PET-OMat-S (machine-learned potential) predicts that Ti2CoIn [C2/m] has a cell volume per atom of 16.9 Å³ per atom.
MEAM (force field) gives AgCu9 [P4/mmm] a cell volume per atom of 12.3 Å³ per atom.